Formula  Symmetry  Theory  Computed minimum direct band gap [eV]
SeBr3  Cm  sX-LDA  1.988